Computed values

Ni6TiGe4 [P-6m2] by hybrid DFT (HSE06) → volume 13 A^3/atom
Ni5In3 [Cmmm] by DFT (r2SCAN) → volume 14 A^3/atom
Hf2Zr3Rh3 [Immm] by DFT (r2SCAN) → volume 19 A^3/atom
ordered In0.5Ga0.5As [Amm2] by DFT (PBEsol) → volume 21 A^3/atom